amorphous 1:1:2 indium-gallium-zinc oxide, O atom (bonded to 1 Ga and 2 Zn; 2.99 Å from the defect) at an O vacancy holding one H (charge +1; as H on metal; the missing O was bonded to 1 Ga and 2 Zn; nearest metals Ga at 1.8 Å, Zn at 2.0 Å, Zn at 2.5 Å, Zn at 3.5 Å and Zn at 3.7 Å) by r2SCAN (remark: not checked against measurements; a learned potential made the glass; without the cell's charged background, about 0.2 eV higher per unit of positive charge; with the core hole its sign may differ) => initial-state contribution to the O 1s binding energy shift from the average over O atoms in the defect-free film 0.15 eV, O 1s BE shift (initial state only, same atom, defective minus pristine) 0.10 eV
pristine Ru(0001), reaction Ru(PhEt)(Et-chd) → Ru(PhEt)* + Et-chd* (Ru(PhEt)(Et-chd) = (1-ethyl-1,4-cyclohexadiene)(ethylbenzene)ruthenium) at a full inhibitor layer of butanethiol (bound by BuSH → C4H9S* + ½ H2; 5.7 per nm²), less one molecule per cell,, surface cell area 1.57 nm² by r2SCAN+rVV10 (remark: not checked against measurements; from a constrained structure, not a true saddle) => transition-state energy relative to the separated reactants 4.30 eV, activation barrier relative to the adsorbed state 5.11 eV, ΔE‡ shift of the TS level by the inhibitor (inhibited − uninhibited, best site on each) 6.41 eV
free-standing (111) slab of polar orthorhombic (Pca21) ZrO₂ with 5 cation layers, polar axis [001], HF-covered surfaces (1 HF/46 Å² each) by r2SCAN+rVV10 (remark: the same calculation in HSE06 missed its lab check; it may have no barrier to the lower form; sensitive to the arrangement of H; only metastable; the k-mesh can miss a band edge) => bulk-referenced IP on the positive side of the polarization 7.08 eV, bulk-based ionization potential (IP) of the negative polar face 8.56 eV
RhCl(CO) + CH₄ → RhH(CH₃)Cl(CO) (gas phase, oxidative addition) by r2SCAN-D4//ωB97X-D3(BJ) (remark: the same calculation in ωB97M-V missed its lab check on transition metals' reaction enthalpies) => Δ_rH(298 K) -88.9 kJ/mol
alpha-quartz SiO₂ (P3₂21, trigonal), S–N complex (S_O–N_O), net charge -1 e by r2SCAN => Bader effective charge of an individual O atom at a distance of 3.4 Å from the defect center -1.62 e, q_Bader(O) averaged over 2 atoms 3.8 Å from the defect center -1.62 e, Bader effective charge of an individual O atom at a distance of 3.9 Å from the defect center -1.62 e, Bader effective charge of an individual O atom at a distance of 4.2 Å from the defect center -1.62 e, Bader effective charge of an individual O atom at a distance of 4.4 Å from the defect center -1.62 e, Bader effective charge of an individual O atom at a distance of 4.6 Å from the defect center -1.62 e
gas-phase reaction AlH2(CH3O) → AlH3 + HCHO by rev-vdW-DF2//PBE0-D3(BJ) (remark: the same calculation in ωB97M-V missed its lab check on main-group barriers; the saddle lies below the separated products) => one-step enthalpy of activation, 298 K 170.1 kJ/mol
bare W(110), C atom (bonded to 2 H and 2 C) of intact adsorbed EtCOOH, coverage 0.88 per nm² by r2SCAN+rVV10 => shortest C–H bond 1.09 Å, longest C–H bond 1.10 Å, minimum C–C bond length 1.51 Å, C-C bond length (max) 1.52 Å, height above the topmost non-hydrogen atom of the adsorbate-free surface 3.4 Å
gas-phase reaction Zr(N(CH3)2)4 + cyclo[NHSiH2NHSiH2] → Zr(cyclo[NSiH2NHSiH2])(N(CH3)2)3 + HN(CH3)2, second reactant: a molecular model of a silazane ring of two Si; surface modeled: silicon nitride by transition-state theory with Eckart tunneling on ωB97M-V//ωB97X-D3(BJ) (remark: not checked against measurements; a structure keeps a stray imaginary mode; overstated, as the saddle lies below the reactants) => common logarithm of the limiting high-pressure reaction probability per collision at 100 °C -5.9, common logarithm of the limiting high-pressure reaction probability per collision at 200 °C -6.0, common logarithm of the limiting high-pressure reaction probability per collision at 300 °C -6.0, common logarithm of the limiting high-pressure reaction probability per collision at 400 °C -6.0
OH- and NH-terminated β-Si₃N₄(0001) (6.0 OH/nm², 6.0 NH/nm²), reaction Mo(CO)6 → Mo(CO)5* + CO, surface cell area 1.50 nm² by optB88-vdW//r2SCAN+rVV10 (remark: not checked against measurements; the slab has a lower form) => reaction energy with the products still adsorbed, referenced to the separated reactants 0.34 eV, E(separated products) − E(separated reactants) 0.48 eV, ΔE_des (gaseous product) 0.14 eV
amorphous form of Ga₂O₃, H atom (neighbours Ga at 1.57 Å (which has 4 O); nearest O at 2.60 and 2.63 Å) at an O vacancy holding one H (charge -1; as H on metal; the missing O was bonded to 3 Ga; nearest metals Ga at 1.7 Å, Ga at 1.9 Å, Ga at 2.2 Å, Ga at 2.7 Å and Ga at 3.2 Å) by r2SCAN (remark: such values missed their lab check, which had only other elements; a learned potential made the glass; metals trap two of the electrons, and in HSE06 such forms are almost never as stable as charge +1) => ²H quadrupole coupling constant C_Q 0.077 MHz, asymmetry η_Q of the quadrupole coupling tensor 0.12
HfZrO₄ (Pc, monoclinic), Hf-site vacancy, polar orthorhombic phase, Hf and Zr in alternate (001) planes, charge -1, spin 1/2, about C1 symmetry, nucleus: O with 1 O at 1.32 Å and 1 Zr at 2.42 Å, part of the defect and with the most spin by r2SCAN on HSE06 geometries (remark: the state is in doubt; in a test radical the isotropic part was over 25% off the all-electron value) => isotropic ¹⁷O HFCC -83.0 MHz, anisotropic ¹⁷O hyperfine coupling constant b (A∥ = a + 2b) -101 MHz
amorphous Al₂O₃ with 7.2 OH/nm², reaction O-H* + PH2(tBu) → O-PH(tBu)* + H2 (PH2(tBu) = (tert-butyl)phosphine), 1.11 nm² slab cell, gas phase at 10 Pa by transition-state theory on rev-vdW-DF2//r2SCAN+rVV10 (remark: this method missed its lab check on sticking probabilities; a lower path may exist; one patch of a glass that a learned potential made; the slab has a lower form; with estimated vibrations) => k_B T² d ln k/dT for the reaction from the adsorbed state at 250 °C 2.30 eV, decadic logarithm of the rate coefficient in s⁻¹ for reaction out of the adsorbed state at 250 °C -10.6, log10 of the reverse rate constant in s⁻¹ at 250 °C -6.7, log10 of the reaction probability per surface collision at 250 °C -20.7
Ir (Fm3̄m, cubic), freestanding 1-nm-diameter nanowire oriented along the [100] direction, 21 atoms/cell by r2SCAN => mean change in bond length after relaxation, relative to the as-cut structure -2.0 %, maximum transverse internuclear separation d_max in the wire 8.3 Å
Ag(H₂O)₅+ + C₂H₂N₃- = Ag(C₂H₂N₃)(H₂O) + 4 H₂O (in aqueous solution), ligand, in any protonation state: 1,2,4-triazole by r2SCAN-D4/SMD//B3LYP-D4 with no outer waters (remark: the same calculation in ωB97M-V/SMD missed its lab check; the method's mean absolute error on like measurements is 8.8 log units; a structure keeps a stray imaginary mode) => base-10 logarithm of the binding constant K at 25 °C 12.2
the gas-phase dissociation GeHBr2⁺ → GeBr2 + H⁺ by ωB97M-V//ωB97X-D3(BJ) (remark: not checked against measurements) => energy of dissociation at 0 K 6.83 eV
single Ru adatom on Mo(110) with 0.25 ML Au substituted into the top layer by RPBE (remark: the same calculation in r2SCAN+rVV10 missed its lab check on metal adatoms; the added element's arrangement is assumed) => adsorption energy referenced to the isolated gas-phase atom (negative if bound) -5.628 eV